| Crystal | Theory | Remark | Result |
|---|---|---|---|
| aluminum interstitial embedded in the layer of an unsupported 2H-WS₂ monolayer | r²SCAN+rVV10 | the same atoms are lower as another defect; not checked against measurements | formation energy for charge state q = 0, with μ_Al from face-centered cubic Al 5.33 eV |
| Ni_Mo with adjacent adsorbed H in monolayer 2H-MoS₂ without substrate | r²SCAN+rVV10 | not checked against measurements | formation energy when neutral (from fcc Ni, H2 gas and bcc Mo) 4.02 eV |
| palladium interstitial embedded in the layer of an unsupported 2H-MoSe₂ monolayer | r²SCAN+rVV10 | the same atoms are lower as another defect; not checked against measurements | formation energy for charge state q = 0, with μ_Pd from face-centered cubic Pd 4.93 eV |
| Mo_W in freestanding 1L WSe₂ (2H phase, biaxial strain ε = +4%) | r²SCAN+rVV10 | a lower bound, as the guest's own compounds aren't counted; not checked against measurements | formation energy of the neutral defect, W-rich, relative to body-centred cubic Mo -0.47 eV; formation energy of the neutral defect, Se-rich, relative to body-centred cubic Mo -1.95 eV |
| In_S point defect in suspended monolayer 1T-SnS₂ | r²SCAN+rVV10 | the same atoms are lower as another defect; not checked against measurements | formation energy of the neutral defect relative to solid In and α-S 2.27 eV |
| Co_Hf point defect in suspended monolayer 1T-HfSe₂ | rev-vdW-DF2 | depends on the cell's size; a carrier spreads over the cell; a lower bound, as the guest's own compounds aren't counted; not checked against measurements | uncharged-defect formation energy (Hf-rich, μ_Co from bulk hcp Co) 4.10 eV; uncharged-defect formation energy (Se-rich, μ_Co from bulk hcp Co) 0.27 eV |